vanadium(II) oxide (space group P4/nmm, tetragonal) (+1.5% shear strain between [100] and [001]) was studied in PBEsol, where its DOS near EF (about ±0.2 eV) equals 0.717 states/eV per atom, its average Fermi velocity equals 3.533 10⁵ m/s, its E_strain equals 0.100 meV per atom and its τ_shear equals 0.282 GPa.